{"compound": "bare Ru(0001)", "system": "Cl atom (in BCl2; bonded to B, and to Ru of the surface; one of 2 alike) of the adsorbed product of the step BCl3 → BCl2* + Cl*, coverage 0.99 per nm²", "method": "RPBE ΔSCF on r2SCAN+rVV10 geometries", "remark": "its lab check passed, but had no case like this; the product may have lower forms", "Cl 2p3/2 binding energy (referenced to the Fermi level, calibrated to one measured line) [eV]": 199.15}
{"compound": "dimerized Si(100) (2×1) with a monolayer of H, one on each dimer atom", "system": "Cl atom (bonded to Si of the surface) of reacted GeCl4 (split into Cl3Ge (on Si) and Cl (on Si)), adsorbed at a surface density of 0.85 × 10¹⁴ per cm²", "method": "r2SCAN ΔSCF on r2SCAN+rVV10 geometries", "remark": "its lab check passed, but had no case like this; other products may be lower", "Cl 2p3/2 XPS binding energy referred to the vacuum level of the surface before adsorption and calibrated to a single measured peak [eV]": 203.87}
{"compound": "InGaZnO₄ (amorphous, 6.9 surface OH per nm²)", "system": "Cl atom (bonded to Mo, and to Ga of the surface; accepting an H bond from O) of intact adsorbed MoO2Cl2, adsorbed at a surface density of 0.86 × 10¹⁴ per cm²", "method": "PBEsol ΔSCF on r2SCAN+rVV10 geometries", "remark": "its lab check passed, but had no case like this; one small patch, and a learned potential made the glass; the surface is metastable, as it has a lower form; partly dissociated, with a bond stretched by over 18%; at best metastable, as a reacted form is lower; a bond of the surface opens", "Cl 2p3/2 XPS binding energy referred to the vacuum level of the surface before adsorption and calibrated to a single measured peak [eV]": 203.57}
{"compound": "HfO₂ (amorphous, 6.7 surface OH per nm²)", "system": "Cl atom (bonded to Mo; accepting an H bond from O) of intact adsorbed MoO2Cl2, adsorbed at a surface density of 0.84 × 10¹⁴ per cm²", "method": "r2SCAN ΔSCF on r2SCAN+rVV10 geometries", "remark": "its lab check passed, but had no case like this; one small patch, and a learned potential made the glass", "Cl 2p3/2 XPS binding energy referred to the vacuum level of the surface before adsorption and calibrated to a single measured peak [eV]": 203.14}
{"compound": "hydroxylated α-Al2O3(0001), with 15.3 bridging OH per nm²", "system": "Cl atom (bonded to Si; accepting 2 H bonds from O; one of 2 alike) of intact adsorbed Si2Cl6, coverage 0.73 per nm²", "method": "PBEsol ΔSCF on r2SCAN+rVV10 geometries", "remark": "its lab check passed, but had no case like this; partly dissociated, with a bond stretched by over 18%; a bond of the surface opens", "Cl 2p3/2 XPS binding energy referred to the vacuum level of the surface before adsorption and calibrated to a single measured peak [eV]": 202.28}
{"compound": "bare NiSi(010), in the setting Pnma, whose b is the shortest axis", "system": "Cl atom (in Cl2P; bonded to P) of reacted PCl3 (split into Cl2P (on Ni and Si) and Cl (on Si)), coverage 0.89 per nm²", "method": "r2SCAN ΔSCF on r2SCAN+rVV10 geometries", "remark": "its lab check passed, but had no case like this; the thin slab distorts; the surface is metastable, as it has a lower form; other products may be lower", "Cl 2p3/2 binding energy (referenced to the Fermi level, calibrated to one measured line) [eV]": 199.05}
{"compound": "bare (111)-oriented iridium surface", "system": "Cl atom (bonded to Mo) of intact adsorbed MoCl5, adsorbed at a surface density of 0.98 × 10¹⁴ per cm²", "method": "r2SCAN ΔSCF on r2SCAN+rVV10 geometries", "remark": "its lab check passed, but had no case like this; may be in another magnetic state; a charge-transfer final state, so the main line may lie higher", "Cl 2p3/2 binding energy (referenced to the Fermi level, calibrated to one measured line) [eV]": 197.01}
{"compound": "bare (111)-oriented rhodium surface", "system": "Cl atom (bonded to 3 Rh of the surface; one of 2 alike) of reacted Si2Cl6 (split into 2 × Cl2Si (on Rh) and 2 × Cl (on Rh)), adsorbed at a surface density of 1.01 × 10¹⁴ per cm²", "method": "RPBE ΔSCF on r2SCAN+rVV10 geometries", "remark": "its lab check passed, but had no case like this; other products may be lower", "Cl 2p3/2 binding energy (referenced to the Fermi level, calibrated to one measured line) [eV]": 198.55}
{"compound": "SiO₂ (amorphous, dried, strained and exposed Si, free OH: 1.4/nm²)", "system": "Cl atom (in Cl5Ta; bonded to Ta, and to Si of the surface) of reacted TaCl5 (inserted into a surface Si-O bond), adsorbed at a surface density of 0.69 × 10¹⁴ per cm²", "method": "r2SCAN ΔSCF on r2SCAN+rVV10 geometries", "remark": "its lab check passed, but had no case like this; one small patch, and a learned potential made the glass; the surface is metastable, as it has a lower form; other products may be lower", "Cl 2p3/2 XPS binding energy referred to the vacuum level of the surface before adsorption and calibrated to a single measured peak [eV]": 206.13}
{"compound": "Mo(110)-(2×1)-O (θ = 1/2, 3-fold hollow sites)", "system": "Cl atom (bonded to Al, and to 2 Mo of the surface) of intact adsorbed AlMe2Cl, adsorbed at a surface density of 0.89 × 10¹⁴ per cm²", "method": "PBEsol ΔSCF on r2SCAN+rVV10 geometries", "remark": "its lab check passed, but had no case like this; at best metastable, as a reacted form is lower", "Cl 2p3/2 binding energy (referenced to the Fermi level, calibrated to one measured line) [eV]": 199.20}
{"compound": "surface-hydroxylated m-ZrO₂(1̄11) (4.5 OH_br/nm²)", "system": "Cl atom (bonded to Zr of the surface; accepting an H bond from O) of reacted SiHCl3 (split into Cl2HSi (on O and Zr) and Cl (on Zr)), adsorbed at a surface density of 0.75 × 10¹⁴ per cm²", "method": "PBEsol ΔSCF on r2SCAN+rVV10 geometries", "remark": "its lab check passed, but had no case like this; other products may be lower", "Cl 2p3/2 XPS binding energy referred to the vacuum level of the surface before adsorption and calibrated to a single measured peak [eV]": 203.14}
{"compound": "bare (111)-oriented aluminum surface", "system": "Cl atom (bonded to Al of the surface) of the adsorbed product of the step MoCl5 → MoCl4* + Cl*, adsorbed at a surface density of 0.91 × 10¹⁴ per cm²", "method": "PBEsol ΔSCF on r2SCAN+rVV10 geometries", "remark": "its lab check passed, but had no case like this; the product may have lower forms", "Cl 2p3/2 binding energy (referenced to the Fermi level, calibrated to one measured line) [eV]": 198.09}
{"compound": "gaseous tungsten hexachloride (WCl6)", "system": "Cl atom (bonded to W; one of 6 alike), isolated molecule", "method": "HSE06 ΔSCF on r2SCAN+rVV10 geometries", "remark": "its lab check passed, but lacked some of these elements", "Cl 2p3/2 binding energy (referenced to the vacuum level, calibrated to one measured line) [eV]": 205.73, "Cl 2p3/2 XPS chemical shift referenced to the Cl atom bonded to H in the free HCl molecule [eV]": -1.66}
{"compound": "Si₃N₄ (amorphous, 4.3 NH₂ + 4.3 NH per nm²)", "system": "Cl atom (bonded to 3 F, and to N of the surface) of intact adsorbed ClF3, adsorbed at a surface density of 0.86 × 10¹⁴ per cm²", "method": "HSE06 ΔSCF on r2SCAN+rVV10 geometries", "remark": "its lab check passed, but had no case like this; one small patch, and a learned potential made the glass; the surface is metastable, as it has a lower form; at best metastable, as a reacted form is lower; less sure, as electrons probably drifted into a level that the hole pulls down", "Cl 2p3/2 XPS binding energy referred to the vacuum level of the surface before adsorption and calibrated to a single measured peak [eV]": 207.68}
{"compound": "clean RuAl(110)", "system": "Cl atom (bonded to Si, and to Ru of the surface) of intact adsorbed SiMe3Cl, adsorbed at a surface density of 1.00 × 10¹⁴ per cm²", "method": "RPBE ΔSCF on r2SCAN+rVV10 geometries", "remark": "its lab check passed, but had no case like this; at best metastable, as a reacted form is lower", "Cl 2p3/2 binding energy (referenced to the Fermi level, calibrated to one measured line) [eV]": 199.91}
{"compound": "bare AlN(10-10)", "system": "Cl atom (in BCl2; bonded to B, and to Al of the surface) of reacted BCl3 (split into BCl2 (on Al and N) and Cl (on Al)), coverage 1.08 per nm²", "method": "HSE06 ΔSCF on r2SCAN+rVV10 geometries", "remark": "its lab check passed, but had no case like this; other products may be lower", "Cl 2p3/2 XPS binding energy referred to the vacuum level of the surface before adsorption and calibrated to a single measured peak [eV]": 206.24}